gaseous BClI2, name: chlorodiiodoborane by binary-encounter-Bethe (BEB) theory on G0W0 levels//ωB97X-D3(BJ) (remark: not checked against measurements) -> total electron-impact ionization cross section at 70 eV 15.7 Å², total electron-impact ionization cross section at 100 eV 14.5 Å², total electron-impact ionization cross section at 200 eV 10.6 Å², total electron-impact ionization cross section at 500 eV 5.88 Å², total electron-impact ionization cross section at 1000 eV 3.47 Å²
amorphous Ga-Zn-O with Ga:Zn = 1:1, O atom (neighbours Ga at 1.85 Å (which has 4 O), Ga at 1.94 Å (4 O), Ga at 2.00 Å (5 O), Zn at 2.13 Å (4 O); 3.28 Å from the defect) at an O vacancy (charge +2; the missing O was bonded to 2 Ga and 1 Zn; nearest metals Ga at 2.7 Å, Ga at 3.2 Å, Ga at 3.3 Å, Zn at 3.4 Å and Ga at 3.5 Å), spectral broadening 1 eV, measured ZnO peak used as the energy calibration standard by LAK with a full core hole on r²SCAN geometries (remark: not checked against measurements; a learned potential made the glass; includes a lasting rearrangement of the glass) -> peak cross-section of the O K-edge absorption (1st of 3 peaks) 1.52 Mb, peak cross-section of the O K-edge absorption (2nd of 3 peaks) 0.70 Mb, peak cross-section of the O K-edge absorption (3rd of 3 peaks) 0.68 Mb
alpha-Al2O3 in R-3c, Ca on Al's site next to Zn on Al's site, charge -1, spin 1/2, about C1 symmetry, nucleus: Zn with 5 O at 1.90 to 2.25 Å, part of the defect, 2.33 Å from the atom with the most spin by r²SCAN on HSE06 geometries -> quadrupole coupling eQVzz/h of ⁶⁷Zn 19.9 MHz, net spin on the atom (in its Voronoi cell) 0.028 electrons
amorphous mixed oxide of indium, gallium and zinc in the atomic proportions 3:1:2, H atom (of a hydroxyl; nearest O at 1.041 and 1.46 Å; its O has Ga at 1.92 Å (which has 4 O), In at 2.24 Å (5 O), In at 2.27 Å (6 O)) at interstitial H (charge -1; as a hydroxyl; nearest metals Ga at 2.3 Å, Zn at 2.5 Å, In at 2.6 Å, In at 2.8 Å and Zn at 2.8 Å) by r²SCAN (remark: such values missed their lab check, which had only other elements; a learned potential made the glass; it may ionize in a larger cell; metals trap two of the electrons, and in HSE06 such forms are almost never as stable as charge +1) -> quadrupole coupling C_Q of ²H 0.117 MHz, field-gradient asymmetry η 0.09
CCC* → C2* + C* on Al/Ru-terminated RuAl(110) by harmonic transition-state theory on optB88-vdW//rev-vdW-DF2 (remark: the same calculation in rev-vdW-DF2 missed its lab check on barriers) -> log10 of the forward rate constant in s⁻¹ (200 °C) 2.7, log10 of the forward rate constant in s⁻¹ (300 °C) 4.6, log10 of the forward rate constant in s⁻¹ (400 °C) 5.8, log10 of the backward rate constant in s⁻¹ (300 °C, per site at unit coverages) 1.3
monoclinic zirconium oxide in P2_1/c, As_O center, O site, CN = 4 (Zr), d_avg = 2.21 Å, M = 0 μB (q = +3), 1 μB (q = +2), metastable at q = +2 by DD-r²SCAN (remark: it has rearranged away from the named sites; one charge is never the lowest (negative U); such values missed their lab check) -> relaxation energy (charge +3, from the geometry of charge +2) 0.97 eV, Huang Rhys factor (charge +3, from the geometry of charge +2) 20, effective phonon energy (charge +3, along the +3/+2 configuration coordinate) 41 meV, effective phonon energy (charge +2, along the +3/+2 configuration coordinate) 38 meV
titanium on Ni sites in the NiAl(110) / Si-terminated 3C-SiC(111) coincidence interface, one impurity atom per 1.16 nm², near-coincidence match of 10:14 surface cells, in-plane rotation 10.9°, misfit accommodated by straining SiC 1.4% and -0.6% by RPBE (remark: the same calculation in r2SCAN missed its lab check; an idealized interface, with no sites tried inside the SiC) -> Rice-Wang change in the work of separation per solute atom (negative if embrittling) (solute on the NiAl fracture surface) 1.39 eV
a bilayer of SnSSe (S-Sn-Se from the bottom) on ZrSe2 midway between AbC AbC and AbC BcA stacking, sites lettered from the bottom, anions in capitals, strained to a common lattice by optB86b-vdW (remark: not checked against measurements; rough, as the gap is nearly or fully closed) -> electrostatic potential step (vacuum above minus below) 252.3 mV
amorphous Ga-Zn-O with Ga:Zn = 1:5, Ga atom (neighbours O at 1.78, 1.80 and 1.81 Å; nearest metal Zn at 2.87 Å; 1.88 Å from the defect) at an O vacancy (charge +2; the missing O was bonded to 2 Ga and 1 Zn; nearest metals Ga at 1.9 Å, Zn at 2.2 Å, Zn at 3.3 Å, Zn at 3.5 Å and Zn at 3.5 Å) by HSE06 on r²SCAN geometries (remark: such values missed their lab check; a learned potential made the glass; includes a lasting rearrangement of the glass) -> quadrupole coupling C_Q of ⁷¹Ga 63.4 MHz, field-gradient asymmetry η 0.14
intermediate species in the vapor-phase ligand exchange of NbHF4 with BH3 producing NbH2F3 and BH2F, singlet, with both the reactant and the product bonds by ωB97X-D3(BJ) -> B-F distance (bond that the reaction forms) 1.49 Å, B-F Mayer bond order (bond that the reaction forms) 0.70
amorphous mixed oxide of indium, gallium and zinc in the atomic proportions 1:3:2, O atom (bonded to 1 In, 1 Ga and 2 Zn; 2.88 Å from the defect) at an O vacancy (charge +2; the missing O was bonded to 2 Ga and 1 Zn; nearest metals Ga at 1.9 Å, Zn at 2.1 Å, Ga at 2.6 Å, Ga at 3.2 Å and Zn at 3.3 Å) by r²SCAN (remark: such values missed their lab check; a learned potential made the glass) -> quadrupole coupling C_Q of ¹⁷O 2.71 MHz, field-gradient asymmetry η 0.62
aqueous conversion of [CrF3(H2O)2]⁻ (square pyramidal, quintet) to [CrF3(H2O)]⁻ (square planar, quintet), reaction balanced with liquid water by ωB97M-V/SMD//B3LYP-D4 with no outer waters (remark: not checked against measurements) -> standard Gibbs energy change at 25 °C -4.2 kJ/mol
a single In adatom on bare GaN(10-10) by r²SCAN+rVV10 -> distance to the nearest N atom (at its lowest site) 2.30 Å, height above the clean surface's outermost atom (at its lowest site) 2.03 Å, Bader charge (at its lowest site) 0.46 e, magnitude of its Hirshfeld spin moment (at its lowest site) 0.43 μB
alpha-quartz silicon dioxide, F_i-Mg_Si associate, energetically preferred configuration in each charge state by DD-r²SCAN (remark: not checked against measurements) -> relaxation volume (charge -2, Fermi level at the valence band top) 23.0 Å³, relaxation volume (charge -2, Fermi level at the conduction band bottom) -18.3 Å³
shorted capacitor of polar (Pca21) ZrO2 (001) on Ti-ended TiN(111) and under Mo(110), 8 cation planes thick, rock-salt TiN and bcc Mo strained to fit the film, abrupt single-domain model, polarization counted from cubic fluorite, polarized away from the top interface by r²SCAN+rVV10 (remark: not checked against measurements; a band edge is near the Fermi level in r2SCAN+rVV10, so carriers may spill into the film) -> out-of-plane zero-field polarization of the structure in the film's middle (counted from cubic fluorite) 40.2 μC/cm², electric displacement field in the film's middle 37.2 μC/cm²
the reaction Ru(CO)5* → Ru(CO)4* + CO* on Ru(0001) precovered with 7.5 NH per nm², 1.59 nm² cell by harmonic transition-state theory on r²SCAN+rVV10//rev-vdW-DF2 (remark: the same calculation in rev-vdW-DF2 missed its lab check on clean surfaces' barriers; a ligand is bound by another atom than usual; an adsorbed state may be short-lived; it may split as it lands; the layer has a lower arrangement that the search missed; may be too fast, as any rise to the separated fragments isn't counted) -> log10 of the forward rate constant in s⁻¹ (200 °C) 11.8, log10 of the forward rate constant in s⁻¹ (300 °C) 12.0, log10 of the forward rate constant in s⁻¹ (400 °C) 12.1
F-exchanged Ge(111):H (one H per top Ge atom) with 0.8 H per nm² converted to F, reaction H(surface) + HF(g) → F(surface) + H2(g), 1.25 nm² surface cell by r²SCAN+rVV10 (remark: this method missed its lab check on metals) -> mean reaction energy (from zero up to this coverage) -0.42 eV
a single O adatom on monolayer 1T-PtSe2 by r²SCAN+rVV10 -> distance to the nearest Se atom (at the easiest hop's saddle) 1.86 Å, height above the clean surface's outermost atom (at the easiest hop's saddle) 1.16 Å, Bader charge (at the easiest hop's saddle) -0.89 e, magnitude of its Hirshfeld spin moment (at the easiest hop's saddle) 0.03 μB
2H-tungsten disulphide in P6_3/mmc, Vac_S-C_S associate, 2H polytype, at the measured lattice, charge 0, C3v symmetry, local vibrational mode: the 2nd highest of 2 by r²SCAN -> harmonic wavenumber 556 cm-1, harmonic wavenumber (¹³C in place of ¹²C at the defect's C) 537 cm-1
SiBrCl2* dissociation to SiCl2* + Br* over Si-terminated HfSi(210) (lattice constants b < c < a) by RPBE//rev-vdW-DF2 -> activation barrier from the adsorbed reactant 0.05 eV
cubic SrTiO3 in Pm-3m, interstitial Ag by r²SCAN with HSE06 band edges (remark: a lower state may be missing) -> zero phonon line (hole capture at charge +1) 1.70 eV, relaxation energy (hole capture at charge +1) 0.86 eV, classical barrier to nonradiative capture (hole capture at charge +1) 0.20 eV
titanium disilicide (TiSi2) in Cmcm, He_i migration, He surrounded by 4 Si and 1 Ti at the rate-determining saddle point for three-dimensional diffusion by r²SCAN (remark: rough, from a coarse k-mesh) -> relaxation volume 12.5 Å³
diamond cubic elemental silicon in Fd-3m, Te_Si-Ge_Si associate, charge +1, spin 1/2, about C3v symmetry, nucleus: Si with 4 Si at 2.36 Å, 4.47 Å from the atom with the most spin, mean of 3 alike by DD-PBE0 on HSE06 geometries (remark: probably depends on the cell's size; sensitive to the k-mesh; the isotropic part lacks core polarization) -> isotropic ²⁹Si hyperfine coupling a -15.4 MHz, axial ²⁹Si hyperfine coupling b (A∥ = a + 2b) 0.09 MHz
bare GaAs(111)B-(2×2), neutral Bi atom on As's site, 1.66 nm² surface cell by RPBE//r²SCAN+rVV10 (remark: r2SCAN+rVV10 missed its lab check) -> segregation energy from the fifth atomic layer to an adatom's place (negative if favourable) -1.26 eV, segregation energy from the fifth atomic layer to the top atomic layer (a site that bears an adatom) (negative if favourable) -0.27 eV, segregation energy from the fifth atomic layer to the top atomic layer (a threefold site) (negative if favourable) -0.58 eV, segregation energy from the fifth atomic layer to the third atomic layer (negative if favourable) -0.07 eV